Calculated properties

Ni1 Si2 in Fm-3m, #225, random substitution of silicon by carbon, 4% of Si sites, equivalent to 2.9 per 100 total lattice sites by LDA on PBEsol geometries → density of states at the Fermi level 0.28 states/(eV atom)